Computed values

Within r2SCAN+rVV10, La4O4SeS2 (No. 38) is found to have a CBM effective mass of 0.45 m₀.
Within HSE06+D3, Sr19In2Sn19O40 (C2) is found to have a theoretical bandgap of 0.7 eV.
Within DD-r2SCANH with spin-orbit coupling, B1 magnesium selenide is found to have a theoretical bandgap of 3.3 eV. In experiments on MgSe (zincblende, F-43m), the band gap is 4.0 eV.
Within r2SCAN meta-GGA, MnGe2O6 (No. 136) is found to have a total magnetic moment per atom of 0.0 μB/atom.
Within r2SCAN meta-GGA, lanthanum orthotantalate (No. 60) is found to have an E_form of -3.5 eV per atom.
C2O5F2 (No. 92) was studied in r2SCAN+rVV10, where its ρ_calc equals 2.23 g/cm^3, its E_compound − E_competing phases equals 286 meV/atom and its atomisation energy per atom equals 4.48 eV per atom.
Within r2SCAN+rVV10, Sr3ZrO5 (No. 127) is found to have an average volume per atom of 16 A^3/atom.
Zr3Pd4P3 (No. 62) was studied in r2SCAN meta-GGA, where its E_form equals -1.1 eV per atom.
K3Na2In4I9 (No. 71) was studied in r2SCAN+rVV10, where its average volume per atom equals 38 A^3/atom.
A (001)-oriented surface of Er3CoI3 (No. 11) (NSP calculation) was studied in r2SCAN+rVV10, where its E_surf equals 0.2 J m-2.
Within r2SCAN meta-GGA, a (100)-oriented surface of zinc tungsten oxide (No. 215) is found to have an E_surf of 0.7 J m-2.
barium bismuth titanate (No. 8) was studied in r2SCAN meta-GGA, where its average volume per atom equals 13 A^3/atom.
Ca4MgIr2ICl (No. 140) was studied in GGA-PBEsol, where its total magnetic moment per atom equals 0.0 μB/atom.
Ba3In2O5Cl2 (I4/mmm) was studied in the study of doping limits (r2SCAN, against HSE06's band edges), where its CBM energy minus n-type Fermi-level pinning energy equals 0.09 eV and its p-type doping limit above the VBM equals 0.57 eV.
Within r2SCAN meta-GGA, alpha-PbO2-type SnO2 (Pbcn) is found to have a ρ_calc of 7.03 g/cm^3, an E_compound − E_competing phases of 17 meV/atom and an atomisation energy per atom of 4.83 eV per atom. In the lab, SnO2 (P42/mnm) shows a cohesive energy of 330 kcal/mol (atomization energy per formula unit). In the lab, SnO2 (tetragonal, P42/mnm) shows a density of 6950 kg/m³ (293 K).
Within r2SCAN+D4, GaGe11F24 (No. 1) is found to have a K0 of 15 GPa.